Calculated properties

We ran r2SCAN meta-GGA on Ga_As near the Al2O3/cation-terminated In0.5Ga0.5As(001) interface (interface 2: lower cation-terminated In0.5Ga0.5As(001) against Al2O3, depth in In0.5Ga0.5As: 0.7 Å, nearest neighbors of site: 2 Ga + 2 In) (remark: one site in one model; one charge is only metastable; includes a wider rearrangement of the stack; the defect moves or rebonds away from this site; not converged with the cell's size; the same calculation in HSE06 missed its lab check) and found that its defect transition level (+2/+1) above EV of In0.5Ga0.5As is 0.36 eV and its defect transition level (+2/0) above EV of In0.5Ga0.5As is 0.24 eV.